Q: What does AM05+SOC give for 1T-vanadium(IV) selenide in P-3m1 (under uniaxial strain of +2% in the [0001] direction)?
A: The net moment is 0.20 μB/atom.

Q: What does PBEsol give for ZnN6 in C2 (remark: without LO-TO splitting)?
A: The top optical phonon is 2220 cm-1.

Task: estimate the SevenNet-0+D3(BJ) (machine-learned potential) result for Hf2GeSiO8 in C2/m.
Answer: shear modulus (Hill average) 116.1 GPa, Young's modulus (Hill average) 299.6 GPa, Poisson's ratio (Hill average) 0.290, longitudinal speed of sound in a polycrystal 7.160 km/s, transverse speed of sound in a polycrystal 3.895 km/s and elastic Debye temperature 589.1 K

Task: estimate the MACE-MPA-0 (machine-learned potential) result for Si4GeSn3 in Pmm2 (+0.8% biaxial strain parallel to (010)).
Answer: volume 26.1 Å³/atom

Q: What does r²SCAN give for La2HfO5 in Cmcm?
A: The volume is 17.6 Å³/atom.

Task: estimate the r2SCAN+SOC result for ZrTaNb4N6 in P-6m2.
Answer: density of states within about 0.4 eV of the Fermi level 0.243 states/eV per atom

Task: estimate the HSE06 result for Cs2NaCdF6 in Fm-3m (+1.2% biaxial strain parallel to (001)).
Answer: density of states within about 0.2 eV of the Fermi level 0.548 states/eV per atom, energy relative to the unstrained cell -2.932 meV/atom and mean in-plane stress, positive in tension 0.362 GPa

Task: estimate the r²SCAN result for Mn3ZnC in Pm-3m (+2.4% biaxial strain parallel to (110)) (remark: doubtful).
Answer: energy relative to the unstrained cell 12.09 meV/atom

Q: What does AM05 give for Ba2InAlO5 in Imma?
A: The mean electron mass is 0.29 m_e.

Q: What does HSE12+SOC give for Nb5V in Cmmm (remark: doubtful: it relaxed to a cell whose proportions differ from the given one's by over 8%)?
A: The calculated band gap is 0.00 eV.

Q: What does OFR2 give for AgCr4NiS8 in F-43m (remark: doubtful)?
A: The density of states within about 0.4 eV of the Fermi level is 0.394 states/eV per atom, the spin polarisation near the Fermi level is 74.90 % and the largest spin moment on one atom is 2.704 μB.

Task: estimate the SOGGA11 result for MgCdZn2 in I-4m2.
Answer: density of states within about 0.2 eV of the Fermi level 0.352 states/eV per atom and mean Fermi velocity 11.50 10⁵ m/s

Q: What does r²SCAN give for Au3SnSb2 in I4/mmm?
A: The density is 11.36 g/cm³, the mean distance to the nearest neighbour is 2.794 Å, the lattice constant a is 4.004 Å, the lattice constant c is 17.38 Å and the mean distance from the Sn site to its 6 nearest neighbours is 2.870 Å.

Task: estimate the MACE-MPA-0 (machine-learned potential) result for CdZn3O4 in P-4m2 (under uniaxial strain of +1% in the [001] direction).
Answer: volume 13.5 Å³/atom

Task: estimate the PBEsol result for Si2C3 in I-4m2 (remark: without LO-TO splitting).
Answer: top optical phonon 1008 cm-1

Q: What does r²SCAN give for GdAgGa2Al in I-4m2 (remark: without LO-TO splitting)?
A: The top optical phonon is 269 cm-1.

Q: What does PBEsol+SOC give for matlockite-type CeOBr?
A: The largest spin moment on one atom is 0.887 μB and the largest orbital moment on one atom, in size is 1.134 μB.

Q: What does SevenNet-l3i5 (machine-learned potential) give for TiNbMoRu in F-43m?
A: The lowest optical phonon at the zone centre (negative if imaginary) is 129.4 cm⁻¹.

Task: estimate the PBEsol result for Nb3Mo3CuAl in Pmm2.
Answer: bulk modulus 208 GPa

Q: What does mTASK give for PbCdSe2 in R-3m?
A: The calculated smallest direct gap is 1.925 eV.

Task: estimate the PET-OMat-S (machine-learned potential) result for HfWVN3 in Imm2.
Answer: volume 10.7 Å³/atom

Q: What does r²SCAN give for barium gallate in C2?
A: The static permittivity is 11.2.

Task: estimate the PET-OMat-S (machine-learned potential) result for BaRhInSn in R3m.
Answer: volume 29.1 Å³/atom

Task: estimate the PBEsol+DMFT result for Ta4Nb3 in R-3m.
Answer: calculated band gap 0.00 eV

Q: What does AM05 give for SrLaSbS in R3m (on the lattice of SrLaAsS)?
A: The density of states within about 0.2 eV of the Fermi level is 0.095 states/eV per atom.

Task: estimate the RPA@r2SCAN result for NiSn in P6_3/mmc.
Answer: energy of formation -0.26 eV/atom
Measurements on NiSn (phase not stated) find a formation enthalpy of -62.7 kJ/mol, or -0.325 eV/atom (298 K).

Q: What does BEEF-vdW give for LaPdSi in P-6m2?
A: The density of states within about 0.2 eV of the Fermi level is 0.826 states/eV per atom and the mean Fermi velocity is 3.484 10⁵ m/s.

Q: What does PET-MAD-S 1.6+D3(BJ) (machine-learned potential) give for ZrSnPtS6 in P3m1 (+0.75% shear strain between [11-20] and [1-100])?
A: The lowest optical phonon at the zone centre (negative if imaginary) is 27.81 cm⁻¹.

Q: What does SCAN give for Al3NPAs in P3m1 (-0.5% biaxial strain parallel to (11-20))?
A: The calculated band gap is 0.00 eV.

Q: What does r²SCAN give for FeNbF6 in Fm-3m?
A: The density of states within about 0.2 eV of the Fermi level is 0.603 states/eV per atom, the spin polarisation near the Fermi level is -100 % and the largest spin moment on one atom is 3.696 μB.

Task: estimate the PBEsol result for Ti3Ru3IrRh2Al3 in Imm2.
Answer: shear modulus (Hill average) 131.9 GPa, Young's modulus (Hill average) 332.9 GPa, highest zone-centre vibration of the computed cell 367.0 cm⁻¹, energy of mixing from TiRuRhAl and TiRuIrAl in the F-43m structure 0.397 meV/atom, Poisson's ratio (Hill average) 0.262 and longitudinal speed of sound in a polycrystal 6.611 km/s

Q: What does PBEsol give for L10 TaIr?
A: The elastic Debye temperature is 329.9 K.